Calculated properties

V4GaSnN2 (P-6m2) by r²SCAN → V spin moment magnitude (with SOC) 1.06 μB